Calculated properties

Task: estimate the PBE result for the (10-10) face of BiMn (space group P63/mmc, No. 194) (11.2 Å thick).
Answer: mean distance to the nearest neighbour 2.824 Å, distance between the film's outermost nuclei 9.944 Å and shortest distance between two atoms 2.762 Å

Task: estimate the PBEsol result for the (110) surface of AlScGaN3 (space group I4mm) (8.6 Å film).
Answer: mean distance to the nearest neighbour 2.033 Å, distance between the film's outermost nuclei 6.600 Å and shortest distance between two atoms 1.977 Å

Task: estimate the PBEsol result for the (100) face of PtGe2 (space group Pnnm, No. 58) (11.6 Å thick).
Answer: mean distance to the nearest neighbour 2.456 Å, distance between the film's outermost nuclei 10.60 Å and shortest distance between two atoms 2.444 Å

Q: What does PBE give for a thin (110)-oriented layer of TiRu (≈9 Å thick, Ti → Al substitution at the outermost Ti sites)?
A: The mean distance to the nearest neighbour is 2.573 Å, the height between the outermost atoms is 6.311 Å and the distance from a replaced site to the nearest atom of the rest of the film is 2.624 Å.

Q: What does PBE give for the (100) surface of rutile HfO2 (space group P42/mnm) (9.7 Å film)?
A: The mean distance to the nearest neighbour is 2.022 Å, the distance between the film's outermost nuclei is 9.318 Å and the shortest distance between two atoms is 1.995 Å.

Q: What does PBE give for a thin (110)-oriented layer of HfSi2 (≈11 Å thick, Hf → Nb substitution at the outermost Hf sites)?
A: The mean distance to the nearest neighbour is 2.525 Å, the height between the outermost atoms is 9.267 Å and the distance from a replaced site to the nearest atom of the rest of the film is 2.533 Å.

Q: What does PBE+D3(BJ) give for a sheet of In4S3Te3 (space group Cm) (1 layer)?
A: The mean distance to the nearest neighbour is 2.607 Å, the height between the outermost atoms is 7.205 Å, the lattice constant a is 4.016 Å and the lattice constant b is 7.023 Å.

Q: What does PBE give for the (10-10) face of GaSc2N3 (space group P-3m1, No. 164) (5.5 Å thick)?
A: The mean distance to the nearest neighbour is 1.970 Å, the distance between the film's outermost nuclei is 5.108 Å and the shortest distance between two atoms is 1.861 Å.